Computed values

| Formula | Space group | System | Theory | Result |
|---|---|---|---|---|
| fluorite-type RaF$_2$ | - | (110) surface plane, 9.0 Å film | HSEsol | electron affinity 0.75 eV |
| InAl$_5$As$_6$ | C2 | (100) surface plane, 6.1 Å film | HSEsol | ionization potential 5.89 eV |